compound	symmetry	case	functional	result
B2 NiMn	-	+3% [111] uniaxial strain	HSE	magnetic moment per atom 2.50 μB per atom
TaAlSn	Imma	-	r2SCAN-L	formation energy per atom 0.09 eV/atom
MnAl5	P-62m	(0001)-plane biaxial strain: +1.5%, cell clamped out of plane	PET-OMat-S (machine-learned potential)	wavenumber of the lowest-lying optical phonon at the Brillouin zone centre (negative if imaginary) 134.9 cm^-1
CuAgCdSnS4	I-4	-	PBEsol+D3(BJ)+U	theoretical VBM–CBM gap 0.39 eV
ordered Mo0.25W0.75N2	P-6m2	-	optB86b-vdW	direction-averaged hole mass mh (harmonic mean) 0.446 m_e; energy of mixing ΔE_mix (reference states: MoN2 and WN2, both in space group P-6m2) -0.550 meV atom⁻¹
ordered Zr3Sn0.5Si0.5	Pm-3	-	r2SCAN+SOC	atomic volume 21.2 Å3/atom
Hf2VMo2	R-3m	-	SCAN+rVV10	atomic volume 16.8 Å3/atom
Cu2ZnSiS2Se2	Fmm2	-	DFT-LDA	atomic volume 18.7 Å3/atom
Ni5Pb	R32	-	PBEsol+SOC	magnetic moment per atom 0.06 μB per atom
Mo2VSi6	C222	-	GGA-PBEsol	ρ(300 K) 33.9 μΩ-cm
Cu7Ge	Fm-3m	-	HSE	DOS near EF (about ±0.2 eV) 0.234 states/eV per atom; G_Hill 53.95 GPa; Young's modulus E in the Hill approximation 141.9 GPa; C11 164.9 GPa; C12 109.5 GPa; C44 84.09 GPa
La3SnO	Pm-3m	-	PET-OMAD-S (machine-learned potential)	bulk modulus K 68 GPa